r2SCAN+rVV10 gives monoclinic PaAgI6 (space group C2/m) an atomic volume of 39.8 Å³/atom. r2SCAN predicts that Ca3Mg2Cu7 (space group R-3m) has an atomic volume of 17.6 Å³/atom.